DFT results

According to r²SCAN, EuLi2O4Si (I-42m, tetragonal) has a largest atomic moment of 6.74 μB, a magnetisation of 0.92 T and a lead of parallel spins over the best other order of 2 meV per magnetic atom.

According to r²SCAN, As2NaSi2 (C2/m, monoclinic) has a volume of 23 Å³ per atom.

At the r²SCAN level, AuHg8 (R-3m, rhombohedral) shows a formation energy of 0.0 eV per atom.

At the r²SCAN level, UNpTi (P-6m2) shows a volume of 18 Å³ per atom.

At the HSE06 level, monoclinic potassium hexafluoroyttrate shows a computed least direct gap of 8.84 eV.

At the r²SCAN level, β-AlB4Yb shows a net magnetic moment of 0.0 μB per atom.

According to HSE06, α-rubidium tetrafluoroaluminate (P4/mbm, tetragonal) has a formation energy of -3.5 eV per atom.

At the r2SCAN+rVV10 level, NaH2SeI (Pmma) shows a density of 3.11 g/cm³, an energy above competing phases of 35 meV/atom and a cohesive energy of 2.55 eV/atom.